Computed values

Task: estimate the optB86b-vdW on r²SCAN geometries result for dissolved Au in HfN [Fm-3m] (rich limits set by the pure elements or spontaneous vacancies, ignoring other compounds) (remark: not checked against measurements).
Answer: Hf-rich equilibrium activation enthalpy of interstitial diffusion, with its most stable site as the zero of energy 8.58 eV and N-rich equilibrium activation enthalpy of interstitial diffusion, with its most stable site as the zero of energy 8.99 eV

Q: What does RPBE on r²SCAN geometries give for solute Ti atoms in ditungsten carbide [P-31m] (rich limits from the elemental reference phases or the onset of spontaneous vacancy formation, neglecting secondary compound phases) (remark: not checked against measurements)?
A: The W-rich equilibrium activation enthalpy of interstitial diffusion, with its most stable site as the zero of energy is 7.37 eV and the C-rich equilibrium activation enthalpy of interstitial diffusion, with its most stable site as the zero of energy is 7.42 eV.